Within DFT-LDA, N2 Pb1 Ti1 Zr1 in No. 63 is found to have an E_form of -1.38 eV atom⁻¹.